formula	symmetry	system	method	remark	result
RuO2	P42/mnm	interstitial S, most stable site, S next to 3 O, host Ru displaced off the lattice sites	DFT (r2SCAN)	run without spin, though r2SCAN would give the crystal moments; rough, from a coarse k-mesh	Ω_rel 17.6 Å3
gas-phase protolysis Rh(acac)(cod) + CH3CH(CH3)OH → Rh(CH3CH(CH3)O)(cod) + Hacac	-	Hacac: acetylacetone (enol), acac: acetylacetonate, cod: 1,5-cyclooctadiene	ωB97X-D3(BJ)	-	first reactant's reacting Rh–O bond length 2.05 Å; Rh-O Mayer BO (reacting bond, reactant 1) 0.70; Rh Hirshfeld charge (first reactant) 0.34 e; internuclear distance of the reacting H–O bond in the second reactant 0.96 Å; H–O Mayer bond order in the second reactant (reacting bond) 0.98
an intermediate of the gas-phase ligand exchange RhCl(CO)2 + Ga(CH3)3 → Rh(CH3)(CO)2 + Ga(CH3)2Cl	-	singlet, with both the old and the new bonds	ωB97X-D3(BJ)	-	S − S(separated reactants) at 298 K and 1 bar -182.7 J/(mol K); d(Rh–Ga) of the additional bond between the reactants 2.61 Å; MBO of the extra Rh–Ga bond between the two reactants 0.23; total Hirshfeld charge of the reactant 1 fragment 0.02 e
4H-SiC	P63mc	interstitial Ir, 4H polytype, charge +3, atom: Ir with 6 C at 2.18 to 2.21 Å and 6 Si at 2.20 to 2.69 Å, part of the defect	DFT (r2SCAN)	-	ground-state partial charge on iridium from Bader analysis -0.12 e